{"compound": "ordered Ba₀.₅Ca₀.₅F₂", "space_group": "P4/mmm, #123", "system": "(001)-plane biaxial strain: +3%", "method": "MACE-MPA-0 (machine-learned potential)", "strain energy [meV per atom]": 10.81, "average in-plane stress (tensile positive) [GPa]": 3.217}
{"compound": "cubic caesium lead fluoride", "system": "uniaxially strained by -1% along [001]", "method": "DFT-PBEsol", "strain energy [meV per atom]": 0.139, "uniaxial normal stress (compression negative) [GPa]": -1.028}
{"compound": "ordered Cd₀.₅Hg₀.₅Se₀.₅Te₀.₅", "space_group": "R3m, #160", "system": "(0001)-plane biaxial strain: +1%", "method": "PET-MAD-S 1.6 (machine-learned potential)", "strain energy [meV per atom]": 1.306, "average in-plane stress (tensile positive) [GPa]": 0.671}
{"compound": "Fe3Co2Pd5", "space_group": "C2/m", "system": "+0.8% biaxial strain in the (100) plane", "method": "EAM (force field)", "strain energy [meV per atom]": 1.575, "average in-plane stress (tensile positive) [GPa]": 2.368}
{"compound": "C15b Laves phase MgCu₄Sn", "system": "+1.5% [110] uniaxial strain, lateral dimensions fixed", "method": "PET-OMAD-S (machine-learned potential)", "strain energy [meV per atom]": 1.721, "uniaxial normal stress (compression negative) [GPa]": 2.527}
{"compound": "HfZrTiGeO₈", "space_group": "I4̄, #82", "system": "(001)-plane biaxial strain: +1%", "method": "DFT-PBE", "strain energy [meV per atom]": 2.759, "average in-plane stress (tensile positive) [GPa]": 4.360}
{"compound": "ordered Mg₀.₃₇₅Cd₀.₃₇₅Zn₀.₂₅O", "space_group": "Pmm2, #25", "system": "(001)-plane biaxial strain: +3%", "method": "DFT-r2SCAN", "strain energy [meV per atom]": 15.85, "average in-plane stress (tensile positive) [GPa]": 7.754}
{"compound": "copper monoiodide", "space_group": "P4/nmm, #129", "system": "uniaxially strained by -1% along [110]", "method": "optB88-vdW", "strain energy [meV per atom]": -0.069, "uniaxial normal stress (compression negative) [GPa]": 0.071}
{"compound": "BiAlO3", "space_group": "R3m", "system": "+3% biaxial strain in the (0001) plane, other dimensions held", "method": "PET-OMat-S (machine-learned potential)", "strain energy [meV per atom]": 21.04, "average in-plane stress (tensile positive) [GPa]": 9.108}
{"compound": "Cd₆S₃Se₂Te", "space_group": "Cm, #8", "system": "uniaxially strained by +0.8% along [010]", "method": "Stillinger-Weber (force field)", "strain energy [meV per atom]": 0.422, "uniaxial normal stress (compression negative) [GPa]": 0.636}
{"compound": "Zr₃CN", "space_group": "R3̄, #148", "system": "+1.6% [0001] uniaxial strain, lateral dimensions fixed", "method": "PET-MAD-S 1.6 (machine-learned potential)", "strain energy [meV per atom]": 3.519, "uniaxial normal stress (compression negative) [GPa]": 4.741}
{"compound": "NaYAsBr", "space_group": "P4/mmm, #123", "system": "(001)-plane biaxial strain: -2%", "method": "DFT-PBEsol", "strain energy [meV per atom]": 10.57, "average in-plane stress (tensile positive) [GPa]": -3.545}
{"compound": "CuSnO₂", "system": "two-dimensional (2D) nanosheet, +1.6% in-plane uniaxial strain perpendicular to the shortest lattice vector, other dimensions fixed", "method": "PET-OMAD-S (machine-learned potential)", "strain energy [meV per atom]": 1.968, "uniaxial stress (tension positive) [N/m]": 1.074}
{"compound": "manganese monotelluride", "space_group": "Fm3̄m, #225", "system": "(111)-plane biaxial strain: +0.5%", "method": "DFT-r2SCAN", "remark": "not the ground state; doubtful: it includes the strain energy of another functional's geometry", "strain energy [meV per atom]": -6.110}
{"compound": "ZnCdSe2", "space_group": "P3m1", "system": "+3.6% biaxial strain in the (0001) plane, other dimensions held", "method": "Stillinger-Weber (force field)", "strain energy [meV per atom]": 29.49, "average in-plane stress (tensile positive) [GPa]": 4.943}
{"compound": "InGaAlN3", "space_group": "P3m1", "system": "+1.2% uniaxial strain along [0001]", "method": "DFT-PBEsol", "strain energy [meV per atom]": 1.746, "uniaxial normal stress (compression negative) [GPa]": 3.889}